DFT results

At the r2SCAN level, the Mössbauer hyperfine parameters of 193Ir in Ir3Sn4 [R-3m] shows an average Mössbauer isomer shift (IS) referenced to iridium metal of -0.10 mm/s.

According to r2SCAN+rVV10, Ag2CuSnSe4 [I-4] has a mean atomic volume of 25.0 Å³ per atom.

At the r2SCAN+rVV10 level, Cs2Au2NpTe4 [C2/m] shows a shortest Au–Te bond length of 2.67 Å, a shortest Np–Te bond length of 3.13 Å and a shortest Cs–Te bond length of 3.88 Å.

At the r2SCAN+rVV10 shifted to the HSE06 gap level, (C4H10N2)(C6H6O2) [P-1] shows a refractive index at 589 nm for light polarized at 56° to a of 1.57, a refractive index at 589 nm at 35° to the c axis of 1.81 and a n (λ = 589 nm, E at 40° to b) of 1.86.

At the r2SCAN level, La12Co5Al [C2/m] shows a highest spin moment in any atom-centred sphere of 1.53 Bohr magnetons.

According to r2SCAN shifted to the HSE06 gap, KAgF3 [Pnma] has a calculated absorption threshold measured from the band-gap energy of 0.21 eV, a direct absorption onset at α = 10 μm⁻¹ of 2.59 eV, an optical absorption coefficient for vertical transitions at a wavelength of 589 nm of 0.083 per μm and an ideal PCE at 0.5 μm absorber thickness (direct transitions only) of 16.4 %.

At the r2SCAN level, Ti9ZnBi2 [P4/mmm] shows a shortest Ti–Ti bond length of 2.84 Å, a shortest Ti–Zn bond length of 2.84 Å and a shortest Ti–Bi bond length of 2.90 Å.

At the r2SCAN level, scheelite-type NaNdMo2O8 shows an in-plane (ab) hole effective mass of 2.5 m₀ and a hole effective mass along the c axis of 16 m₀.

According to r2SCAN, NiRh4Ga3 [R-3m] has a real part of the dielectric function at 633 nm of 2.8 and an imaginary permittivity ε″ at 633 nm of 23.

According to HSE06, K3Na4Si3(BF4)F18 [Imm2] has a calculated energy band gap of 9.63 eV.

According to r2SCAN, VMnIrZn [F-43m] has an imaginary part of the interband dielectric function at 3 eV of 20 and an imaginary part of the interband dielectric function at 5 eV of 8.5.

At the r2SCAN shifted to the HSE06 gap level, CsRbZrO3 [C2/c] shows a direct absorption onset at α = 1 μm⁻¹ of 5.54 eV, a calculated absorption threshold measured from the band-gap energy of 0.60 eV, a direct absorption onset at α = 10 μm⁻¹ of 6.22 eV, an optical absorption coefficient for vertical transitions at a wavelength of 589 nm of 0.00 per μm and an ideal PCE at 0.5 μm absorber thickness (direct transitions only) of 0.0 %.

According to r2SCAN, Na2AgPdO4 [P2/m] has a formation energy from the elements of -0.94 eV atom⁻¹.

At the r2SCAN+U level, Ag3CrF7 [Cmmm] shows a formation energy from the elements of -1.93 eV atom⁻¹.

At the r2SCAN level, Y3IrB7 [Cmcm] shows a DOS at EF with SOC of 0.21 per eV per atom and an E_coh (SOC) of 6.30 eV atom⁻¹.

According to r2SCAN, MgAl4O7 [C2/c] has a bulk modulus B0 of 141 GPa.

According to r2SCAN+rVV10, Na2SrCeTe4 [P2/m] has a formation energy from the elements of -1.46 eV atom⁻¹.

According to r2SCAN, CaCo4Sb12 [Im-3] has a net magnetization of 0.053 T and a spin polarization at the Fermi level of 42 %.

According to r2SCAN, La3Fe [P-1] has a real part of the dielectric function at 633 nm of -0.81 and an imaginary permittivity ε″ at 633 nm of 22.

According to HSE06, C17H15NO [P-1] has a calculated lowest direct bandgap of 3.84 eV and a calculated SOC-corrected band gap of 3.79 eV.

According to r2SCAN+rVV10, C26H46O4 [P-1] has a number of 2p electrons per carbon atom in filled states of 2.9, an occupied C 2p band center relative to the valence band maximum of -5.24 eV, a number of 1s electrons per hydrogen atom in filled states of 0.7, an occupied H 1s band center relative to the valence band maximum of -5.41 eV, a number of 2p electrons per oxygen atom in filled states of 4.3 and an occupied O 2p band center relative to the valence band maximum of -4.61 eV.

According to r2SCAN, LaRuIrSi2 [I-4m2] has an elastic modulus c11 of 298 GPa, an elastic modulus c12 of 119 GPa, an elastic modulus c13 of 79.8 GPa, an elastic modulus c33 of 175 GPa, an elastic modulus c44 of 99.1 GPa and an elastic modulus c66 of 133 GPa.

According to r2SCAN+rVV10, Ba5As2OSe [Cmc2_1] has a K/G of 1.96, a longitudinal wave speed cL of 3.25 km s⁻¹, a vt of 1.79 km s⁻¹, an average sound velocity of 2.00 km s⁻¹, a Debye temperature of 185 K and a minimum lattice thermal conductivity κ_min of 0.37 W/(m K).

According to r2SCAN+U, Ni3Nb(PO4)4 [Pm] has a free-carrier plasma frequency of 0.29 eV, a r.m.s. Fermi speed of 0.80 ×10⁵ m/s, a bulk resistivity × electron mean free path of 538 ×10⁻¹⁶ Ω m², a ħω_p,min of 0.06 eV, a largest principal plasma frequency of 0.35 eV and a product of resistivity and electron mean free path along the most favourable axis of 339 ×10⁻¹⁶ Ω m².